{"formula": "ordered Sc5Sb1.5As1.5", "sg": "No. 189", "case": "point defect Ga_As, 1 in 6", "xc": "DFT-r2SCAN", "DOS within ~0.4 eV of EF [states/eV per atom]": 0.749}
{"formula": "CrCo", "sg": "No. 51", "case": "(001) facet, 4.3 Å film", "xc": "DFT-r2SCAN", "surface energy γ [J/m²]": 3.13}
{"formula": "In2Ga4As3Sb3", "sg": "P31m", "case": "(10-10) surface, 12.7 Å film", "xc": "HISS+SOC", "calculated band gap [eV]": 1.30}
{"formula": "MgNiZn11", "sg": "No. 2", "case": "point defect V_Zn^0 (next to 2 Mg, 1 Ni and 9 Zn), 26-atom cell", "xc": "DFT-r2SCAN", "average nearest-neighbor outward relaxation at the defect site [Å]": -0.060, "largest displacement of a host atom [Å]": 0.295}